DFT results

Task: estimate the r2SCAN+rVV10 result for the reaction C8H11O2Si* + H* → C6H6 + C2H6O2Si* at a full inhibitor layer of trimethoxy(phenyl)silane (bound by SiPh(OMe)3 + H* → SiC8H11O2* + CH4O; 2.1 per nm²) on OH-terminated amorphous SiO2 (4.1 OH nm⁻²) (1.45 nm² cell) (remark: this method missed its lab check on layers' densities and losses; one patch of a glass that a learned potential made; the slab has a lower form).
Answer: activation energy Ea 1.72 eV, ΔE_rxn to the adsorbed products -0.96 eV, overall reaction energy to the desorbed, non-interacting products -0.49 eV and E_des of the gaseous product 0.47 eV

Q: What does HSE06-D3(BJ)//r2SCAN+rVV10 give for the etch step (*Ge)(*GeH)(*Si)Si(OH) + HCl(g) → (*Ge)(*GeH)SiCl(OH) + *SiH (HCl breaking the Si-Si back bond) on dimerized Si0.5Ge0.5(100) with OH at the Si end and H at the Ge end of each dimer, on alternating sides of the row (at the Si that starts bonded to O at 1.66, Si at 2.36, Ge at 2.40 and Ge at 2.47 Å, whose 2.36 Å bond breaks, 1.22 nm² cell) (remark: r2SCAN+rVV10 missed its lab check on barriers; a lower path may exist; one random arrangement of the alloy)?
A: The E(TS) − E(adsorbed reactants) is 1.51 eV, the transition-state energy relative to the separated reactants is 1.01 eV and the ΔE‡_rev is 1.55 eV.

Task: estimate the RPBE//r2SCAN+rVV10 result for the etch step *Hf + *OH + HBr(g) → *Hf-Br + H2O(g) (HBr turning OH into H2O) on aminated monoclinic HfO2 (001), bearing 3.8 bridging NH2 per nm² and 3.8 bridging OH per nm² (1.06 nm² cell) (remark: not checked against measurements; a lower path may exist; the surface is metastable, as it has a lower form).
Answer: forward activation barrier starting from the adsorbed reactant 0.28 eV and transition-state energy relative to the separated reactants 0.35 eV

Task: estimate the rev-vdW-DF2//r2SCAN+rVV10 result for the reaction Zn(CH3)2(g) + H* → ZnCH3* + CH4(g) (exchange with a surface group; the molecule's C atom bonds to the surface group's H atom, and the rest of the molecule stays on the surface) at a surface P atom on H-capped GaP(001)-2×2 (one H on each dimer, 1.18 nm² cell) (remark: not checked against measurements).
Answer: surface reaction barrier from the adsorbed reactant, E_act 0.94 eV, transition-state energy relative to the separated reactants 0.56 eV, barrier for the back reaction of the adsorbed products 1.78 eV and ΔE‡_overall, largest rise from any state to a subsequent one, desorption step included 0.94 eV

Task: estimate the HSE06-D3(BJ)//r2SCAN+rVV10 result for the etch step (*Ge)SiCl3 + *Ge-Cl → *Ge-*Ge + SiCl4(g) (SiCl4 leaving, with a neighbour's Cl; once the site has reacted with 2 Cl2; Ge in place of three of the site's Si neighbours) on dimer-reconstructed Si(100)-(2×1) surface with each dimer atom capped by one Cl (1.18 nm² cell) (remark: r2SCAN+rVV10 missed its lab check on barriers; includes the strain of a crowded layer).
Answer: activation energy barrier 0.46 eV

Q: What does rev-vdW-DF2//r2SCAN+rVV10 give for the reaction AcOH → C2H3O2* + H* (AcOH = acetic acid) on AlN(0001) fully covered by NH2 and NH3 in a 3:1 ratio, one per top Al site (1.00 nm² cell) (remark: r2SCAN+rVV10 missed its lab check on barriers; the polar slab has an unscreened field)?
A: The ETS − EIS, with the adsorbed state as initial state (IS) is 0.01 eV and the transition-state energy relative to the separated reactants is -0.53 eV.

Task: estimate the r2SCAN+rVV10 result for the ligand transfer F* + GeCl4 → Cl* + GeFCl3, which hands Cl to a top Al atom (originally bonded to 3 O and 3 F) on fluorinated α-Al2O3(0001), θ(F) = 15.3 nm⁻² (1.37 nm² cell) (remark: this method missed its lab check on barriers; a lower path may exist; a surface atom is also pulled from its site).
Answer: forward activation barrier starting from the adsorbed reactant 3.40 eV, transition-state energy relative to the separated reactants 3.10 eV, ETS − E_products(ads) 0.87 eV and max_(i<j) (Ej − Ei) along the reaction path, including desorption 3.40 eV

Q: What does ωB97M-V//r2SCAN+rVV10 with a CCSD(T) cluster correction give for the etch step (*N)2(*NH)Si(NH2) + SF4(g) → (*N)2(*NH)SiF + SF3(NH2)(g) (SF4 replacing NH2) on β-Si3N4(0001) passivated by 6.0 NH2 and 6.0 NH per nm² (1.50 nm² cell) (remark: r2SCAN+rVV10 missed its lab check on barriers)?
A: The forward activation barrier starting from the adsorbed reactant is 1.43 eV, the transition-state energy relative to the separated reactants is 1.04 eV and the ETS − E_products(ads) is 3.24 eV.